Formula & System & Functional & Remark & C_Q(¹⁷O) [MHz] \\
\hline
non-crystalline InGaZnO$_{4}$ formed by cooling at 270 kelvin per picosecond & O atom (bonded to 3 Ga at 1.83 to 2.08 Å), defect-free, melt-quenched sample 5 & LAK on r²SCAN geometries & such values missed their lab check; a learned potential made the glass & 3.76 \\